V2Ta3Nb2C7 (R3m), +2.4% uniaxial strain along [0001]
functional: r²SCAN
lattice constant a: 3.098 Å
lattice constant c: 54.13 Å
density: 10.13 g/cm³
mean distance to the nearest neighbour: 2.190 Å
shortest distance from V to its first shell of neighbours: 2.132 Å
longest distance from V to its first shell of neighbours: 2.167 Å

rhombohedral SrTiH$_4$ (R$\bar{3}$m)
functional: r²SCAN
density of states within about 0.2 eV of the Fermi level: 0.336 states/eV per atom

Hf2VSi2 (P4/mbm)
functional: PBEsol
theoretical band gap: 0.0 eV

tetragonal NaLiRaSnTe$_4$ (I$\bar{4}$)
functional: PET-MAD-S 1.6 (machine-learned potential)
volume: 37 Å³/atom

tetragonal ordered CdSe$_{0.5}$Te$_{0.5}$ (P$\bar{4}$m2)
functional: r²SCAN
mean electron mass: 0.09 m_e

tetragonal Hf$_2$FeAl (P4/mmm), spins parallel
functional: AM05
net moment: 0.2 μB/atom

cubic CoNi$_7$ (Fm$\bar{3}$m), -1% biaxial strain in the (001) plane
functional: MVS
net moment: 0.9 μB/atom

trigonal ordered Si$_{0.5}$Ge$_{0.5}$O$_2$ (P$\bar{3}$m1)
functional: LDA
energy of formation: -2.3 eV/atom

Ca2MgPd4Ga3 (P-4m2)
functional: r²SCAN
density of states within about 0.2 eV of the Fermi level: 0.409 states/eV per atom

LaNi12B6 (R-3m)
functional: SevenNet-0 (machine-learned potential)
shear modulus (Hill average): 72.62 GPa
Young's modulus (Hill average): 191.7 GPa
elastic constant C11: 274.2 GPa
elastic constant C12: 135.3 GPa
elastic constant C13: 126.2 GPa
elastic constant C33: 271.9 GPa

rhombohedral Fe$_3$IrSi$_4$ (R3)
functional: PBEsol
volume: 11 Å³/atom

Li2SiS3 (Cmc21)
functional: PBEsol
volume: 19 Å³/atom

CI2Se4 (Pna21)
functional: r2SCAN+D3(BJ)
remark: doubtful: it relaxed to a cell whose proportions differ from the given one's by over 8%
hole mass (harmonic mean over directions): 2.171 m_e

Sc2Ti2BiSb (I4mm)
functional: r²SCAN
theoretical band gap: 0.0 eV

tetragonal Hf$_4$NbN$_4$ (I4/m)
functional: rev-vdW-DF2
theoretical band gap: 0.0 eV

hexagonal ZrAgIn (P$\bar{6}$2m)
functional: r²SCAN
density of states within about 0.2 eV of the Fermi level: 0.507 states/eV per atom
shear modulus (Hill average): 47.72 GPa
Young's modulus (Hill average): 124.7 GPa
elastic constant C11: 168.9 GPa
elastic constant C12: 70.36 GPa
elastic constant C13: 89.72 GPa

rhombohedral BaLi$_4$As$_2$ (R$\bar{3}$m), on the lattice of BaLi4Sb2
functional: HSEsol
theoretical smallest direct gap: 1.438 eV

C5H6N2O5 (P-1), +2.4% biaxial strain in the (001) plane
functional: HSE06+D3(BJ)
theoretical smallest direct gap: 3.758 eV
hole mass (harmonic mean over directions): 2.061 m_e

PbO (P63mc)
functional: OFR2
theoretical band gap: 1.2 eV
experiment: PbO (α-PbO litharge, tetragonal, P4/nmm): band gap = 1.92 eV

Ba2Sr4N3H3 (C2/m), +0.5% biaxial strain in the (010) plane
functional: HSE06
mean electron mass: 0.59 m_e

gamma-lead tetragermanate
functional: HSE06
theoretical band gap: 5.3 eV

triclinic C$_7$H$_{10}$Se$_5$ (P1)
functional: BEEF-vdW
volume: 15 Å³/atom

KMnVF6 (P312), -1% biaxial strain in the (0001) plane
functional: HSE06
strain normal to the (0001) plane: 1.298 %

orthorhombic ordered Ge$_{0.5}$Si$_{3.5}$C (Imm2), +0.75% shear strain between [010] and [001]
functional: HSE06
theoretical band gap: 0.0 eV

tetragonal VMoTaO$_6$ (P4$_2$nm)
functional: r²SCAN
remark: not the ground state; doubtful
theoretical band gap: 0.0 eV

cubic Ni$_3$Pb (Pm$\bar{3}$m), on the lattice of Pd3Pb
functional: r²SCAN
net moment: 0.4 μB/atom

C5Ge4Si7 (Pm)
functional: N12
density of states within about 0.4 eV of the Fermi level: 0.246 states/eV per atom

rhombohedral MgSc$_4$Ir$_2$ (R$\bar{3}$m)
functional: PBEsol
volume: 19 Å³/atom

hexagonal TiNi$_3$Si$_2$ (P$\bar{6}$m2)
functional: RPA@PBEsol
remark: doubtful: it includes the strain energy of another functional's geometry
energy of formation: -0.2 eV/atom

TaCoNi2 (Amm2), +3% biaxial strain in the (001) plane
functional: CHGNet 0.3.0 (machine-learned potential)
energy relative to the unstrained cell: 11.27 meV/atom
mean in-plane stress, positive in tension: 5.218 GPa

monoclinic ordered Zr$_{0.5}$Ti$_{0.5}$S$_2$ (P2/m), -3% biaxial strain in the (100) plane
functional: LDA
energy relative to the unstrained cell: 19.62 meV/atom
mean in-plane stress, positive in tension: -5.214 GPa

CrNbCN (P4/mmm)
functional: PET-OMat-S (machine-learned potential)
energy of formation: -0.4 eV/atom